DFT results

Formula, System, Method, Remark, Ground-state partial charge on Ru from Bader analysis [e], q_Bader(Ru) with the core hole (hole charge included) [e]
Ru(0001) slab with an ordered (2×2) overlayer of O adatoms in threefold hcp positions (¼ monolayer), "surface Ru atom (bonded to 9 Ru, and to Cl of the adsorbate; 1.2 Å below the adsorbate-free surface's top heavy atom; one of 3 alike) beside reacted InCl3 (split into In (on Ru) and 3 × Cl (on Ru)), surface concentration Γ = 0.99 nm⁻²", r2SCAN on r2SCAN+rVV10 geometries, other products may be lower, 0.16, -0.15